First-principles data

A Ga atom (bonded to 4 O; 2.75 Å from the defect) at interstitial H (charge -1; as H on metal; nearest metals Zn at 1.8 Å, In at 2.0 Å, In at 2.4 Å, Ga at 2.7 Å and Ga at 2.7 Å) in non-crystalline InGaZnO4 formed by cooling at 3 kelvin per picosecond was studied in DFT-r2SCAN (remark: not checked against measurements; a learned potential made the glass; usually not the lowest form at this charge; without the cell's charged background, about 0.2 eV higher per unit of positive charge; with the core hole its sign may differ), where its Ga 1s XPS binding energy shift (initial-state approximation) referenced to the mean of all Ga sites in the defect-free film equals -0.01 eV and its Ga 1s BE shift (initial state only, same atom, defective minus pristine) equals -0.18 eV.
Within DFT-PBEsol, the band of the Si-H stretch of SiH bonded to three Si (one mode per cell) at the reacting site after the step SiH4(g) → SiH3* + H* (at two bonded surface atoms (bare Si and bare Si)) on Si(110) slab with H atoms on the remaining surface sites (1.3 nm² surface cell) (remark: the product may have lower forms) is found to have a harmonic vibrational wavenumber ν̃ of 2077 cm-1.
ScCuSi (P-62m, hexagonal) was studied in DFT-r2SCAN, where its a equals 6.379 Å and its c-axis length equals 3.935 Å. Experimentally, ScCuSi (P-62m) has a = 6.426, c = 3.922 Å (Fe2P type, X-ray powder diffraction).
the gas-phase dissociative electron attachment e⁻ + VCl3(SMe) → VCl2(SMe) + Cl⁻ was studied in PBE0-D3(BJ)//ωB97X-D3(BJ) (remark: not checked against measurements), where its thermochemical reaction threshold ΔE(0 K) equals -0.22 eV.